At the PBEsol ΔSCF on r2SCAN+rVV10 geometries level, a C atom (bonded to 3 H and C; one of 2 alike) of intact adsorbed AlMe2(OiPr) on (0001)-oriented 4H-SiC with a single OH attached to every outermost silicon atom (coverage 1.02 per nm²) (remark: its lab check passed, but had no case like this; an idealized termination) shows a C 1s binding energy (referenced to the vacuum level of the adsorbate-free surface, calibrated to one measured line) of 289.46 eV and a carbon 1s core-electron binding energy shift (ΔCEBE) from the same level in the substrate of 1.59 eV.
At the r2SCAN ΔSCF on r2SCAN+rVV10 geometries level, a C atom (bonded to 3 H and C; one of 8 alike) of intact adsorbed Ti(OiPr)4 on pristine Mo(110) (coverage 0.65 per nm²) (remark: its lab check passed, but had no case like this) shows an EB(C 1s) (EF = 0, calibrated to one experimental line) of 285.23 eV.
According to RPBE ΔSCF on r2SCAN+rVV10 geometries, a C atom (bonded to O and Co, and to 2 Si and Ti of the surface; one of 4 alike) of intact adsorbed dicobalt hexacarbonyl tert-butylacetylene on pristine C54 TiSi2(001) (coverage 0.64 per nm²) (remark: its lab check passed, but had no case like this; the thin slab distorts; the surface is metastable, as it has a lower form; partly dissociated, with a bond stretched by over 18%) has an EB(C 1s) (EF = 0, calibrated to one experimental line) of 284.55 eV.
At the HSE06 ΔSCF on r2SCAN+rVV10 geometries level, a C atom (bonded to 2 H, C and Al; one of 3 alike) of intact adsorbed AlEt3 on dehydrated a-SiO2 surface carrying free OH groups (1.4 per nm²) alongside strained, exposed Si atoms (coverage 0.69 per nm²) (remark: its lab check passed, but had no case like this; one small patch, and a learned potential made the glass; the surface is metastable, as it has a lower form; at best metastable, as a reacted form is lower) shows a C 1s binding energy (referenced to the vacuum level of the adsorbate-free surface, calibrated to one measured line) of 288.25 eV.
According to HSE06 ΔSCF on r2SCAN+rVV10 geometries, a C atom (in C6H18N3Sn; bonded to 3 H and N; C-N 1.47 Å; one of 5 alike) of the adsorbed product of the step Sn(NMe2)4 → Sn(NMe2)3* + NMe2* on bare, unpassivated (-111) surface of the monoclinic polymorph of HfO2 (coverage 0.76 per nm²) (remark: its lab check passed, but had no case like this; the product may have lower forms) has a C 1s binding energy (referenced to the vacuum level of the adsorbate-free surface, calibrated to one measured line) of 291.22 eV.
According to PBEsol ΔSCF on r2SCAN+rVV10 geometries, a C atom (in C3H8N; bonded to 2 H, N and C) of the adsorbed product of the step Zr(NEtMe)4 → Zr(NEtMe)3* + NEtMe* on pristine TiN(100) (coverage 0.86 per nm²) (remark: its lab check passed, but had no case like this; the product may have lower forms; the hole is probably overscreened in this small cell) has an EB(C 1s) (EF = 0, calibrated to one experimental line) of 286.26 eV.
According to HSE06 ΔSCF on r2SCAN+rVV10 geometries, a C atom (bonded to O, and to Zr of the surface) of intact adsorbed CO on hydroxylated monoclinic ZrO2(-111), with 4.5 bridging OH per nm² (coverage 0.75 per nm²) (remark: its lab check passed, but had no case like this; less sure, as electrons probably drifted into a level that the hole pulls down) has a C 1s binding energy (referenced to the vacuum level of the adsorbate-free surface, calibrated to one measured line) of 294.01 eV.
According to HSE06 ΔSCF on r2SCAN+rVV10 geometries, a C atom (bonded to O and Mo; C-O 1.13 Å, C-Mo 2.14 Å) of intact adsorbed Mo(CO)6 on pristine β-Si3N4(0001) (coverage 0.67 per nm²) (remark: its lab check passed, but had no case like this; the surface is metastable, as it has a lower form; at best metastable, as a reacted form is lower; less sure, as electrons probably drifted into a level that the hole pulls down) has a C 1s binding energy (referenced to the vacuum level of the adsorbate-free surface, calibrated to one measured line) of 293.70 eV.
At the RPBE ΔSCF on r2SCAN+rVV10 geometries level, a C atom (bonded to H and 2 C, and to 2 Ta of the surface; C-C 1.45 to 1.50 Å, C-surface Ta 2.35 to 2.42 Å) of intact adsorbed pyridine on pristine Ta(110) (coverage 0.81 per nm²) (remark: its lab check passed, but had no case like this) shows an EB(C 1s) (EF = 0, calibrated to one experimental line) of 284.55 eV.
At the r2SCAN ΔSCF on r2SCAN+rVV10 geometries level, a C atom (in C4H9O; bonded to O and 3 C) of the adsorbed product of the step OH* + tBuOH → OtBu* + H2O on hydroxylated wurtzite ZnO(0001), with 5.6 bridging OH per nm² (coverage 0.92 per nm²) (remark: the slab has an unscreened polarization field; the slab's own field lowers the top's lines by roughly 0.2 eV against the substrate's; the product may have lower forms) shows a C 1s binding energy (referenced to the vacuum level of the adsorbate-free surface, calibrated to one measured line) of 289.98 eV.
At the r2SCAN ΔSCF on r2SCAN+rVV10 geometries level, a C atom (in C4H10AlO4; bonded to 3 H and C; one of 2 alike) of the adsorbed product of the step O-AlMe(OiPr)* + O3 → O-AlMe(OCMe2-OOOH)* (earlier: AlMe2(OiPr) monomer binds at O-H and loses Me as CH4) on hydroxylated α-Al2O3(0001), with 15.3 bridging OH per nm² (coverage 0.73 per nm²) (remark: its lab check passed, but had no case like this; the product may have lower forms) shows a C 1s binding energy (referenced to the vacuum level of the adsorbate-free surface, calibrated to one measured line) of 289.03 eV.
At the PBEsol ΔSCF on r2SCAN+rVV10 geometries level, a C atom (bonded to 3 H and C; one of 3 alike) of intact adsorbed dicobalt hexacarbonyl tert-butylacetylene on pristine Ru(0001) (coverage 0.63 per nm²) (remark: its lab check passed, but had no case like this; partly dissociated, with a bond stretched by over 18%; a charge-transfer final state, so the main line may lie higher) shows an EB(C 1s) (EF = 0, calibrated to one experimental line) of 283.92 eV.
At the r2SCAN ΔSCF on r2SCAN+rVV10 geometries level, a C atom (in C7H18NSi, which has no bond to the surface; bonded to 3 H and Si; C-Si 1.86 Å) of reacted trimethyl(pyrrolidino)silane (turned into C7H18NSi (with H from the slab, with no bond to the surface)) on hydroxylated anatase TiO2(001) at a terminal OH coverage of 4.7 nm⁻² (coverage 0.78 per nm²) (remark: its lab check passed, but had no case like this; the real surface's full reconstruction is left out; other products may be lower) shows a C 1s binding energy (referenced to the vacuum level of the adsorbate-free surface, calibrated to one measured line) of 291.03 eV.
At the r2SCAN ΔSCF on r2SCAN+rVV10 geometries level, a C atom (bonded to 2 H, N and C) of intact adsorbed HNEtMe on pristine Rh(111) (coverage 1.01 per nm²) (remark: its lab check passed, but had no case like this) shows an EB(C 1s) (EF = 0, calibrated to one experimental line) of 285.72 eV.
According to r2SCAN ΔSCF on r2SCAN+rVV10 geometries, a C atom (in CO; bonded to O, and to 3 Cu of the surface; one of 2 alike) of the adsorbed product of the step W(CO)5* → W(CO)4* + CO* (earlier: W(CO)6 dissociates at its bond to CO) on pristine Cu(111) (coverage 1.14 per nm²) (remark: its lab check passed, but had no case like this; the product may have lower forms) has an EB(C 1s) (EF = 0, calibrated to one experimental line) of 285.63 eV.
At the PBEsol ΔSCF on r2SCAN+rVV10 geometries level, a C atom (bonded to 3 H and N; one of 6 alike) of intact adsorbed SiH(NMe2)3 on bare Co(0001) (coverage 1.19 per nm²) (remark: its lab check passed, but had no case like this; at best metastable, as a reacted form is lower; the hole is probably overscreened in this small cell) shows an EB(C 1s) (EF = 0, calibrated to one experimental line) of 285.86 eV.
At the PBEsol ΔSCF on r2SCAN+rVV10 geometries level, a C atom (bonded to 3 H and C; one of 2 alike) of intact adsorbed iPrOH on bare MgO(100) (coverage 0.71 per nm²) shows a C 1s binding energy (referenced to the vacuum level of the adsorbate-free surface, calibrated to one measured line) of 289.79 eV.
At the PBEsol ΔSCF on r2SCAN+rVV10 geometries level, a C atom (in C2H3O2; bonded to 3 H and C) of reacted acetic acid (split into C2H3O2 (on Y) and H (on O)) on bixbyite-phase Y2O3 (111) surface after fluorination (3.1 × 10¹⁴ bridging F atoms/cm²) (coverage 0.52 per nm²) (remark: its lab check passed, but had no case like this; other products may be lower) shows a C 1s binding energy (referenced to the vacuum level of the adsorbate-free surface, calibrated to one measured line) of 290.38 eV.
According to HSE06 ΔSCF on r2SCAN+rVV10 geometries, a C atom (bonded to H and 2 O, and to O of the surface) of intact adsorbed HCOOH on bare hexagonal La2O3(0001) (coverage 0.83 per nm²) (remark: its lab check passed, but had no case like this; at best metastable, as a reacted form is lower; a bond of the surface opens; a little less sure, as it converged slowly) has a C 1s binding energy (referenced to the vacuum level of the adsorbate-free surface, calibrated to one measured line) of 293.35 eV.
According to r2SCAN ΔSCF on r2SCAN+rVV10 geometries, a C atom (in C3H7AlO; bonded to 3 H and C; one of 2 alike) of the adsorbed product of the step O-H* + O-AlMe(OiPr)* → (O)2Al(OiPr)* + CH4 (earlier: AlMe2(OiPr) monomer binds at O-H and loses Me as CH4) on amorphous InGaZnO4 with 6.9 OH per nm² (coverage 0.86 per nm²) (remark: its lab check passed, but had no case like this; one small patch, and a learned potential made the glass; the surface is metastable, as it has a lower form; the product may have lower forms) has a C 1s binding energy (referenced to the vacuum level of the adsorbate-free surface, calibrated to one measured line) of 289.67 eV.
At the r2SCAN ΔSCF on r2SCAN+rVV10 geometries level, a C atom (in C2H5; bonded to 3 H and C; one of 2 alike) of the adsorbed product of the step ZnEt* → Zn* + Et* (earlier: ZnEt2 dissociates at its bond to Et) on pristine Pt(111) (coverage 0.94 per nm²) (remark: its lab check passed, but had no case like this; the program warned about the relaxation's electronic state; the product may have lower forms) shows an EB(C 1s) (EF = 0, calibrated to one experimental line) of 283.67 eV.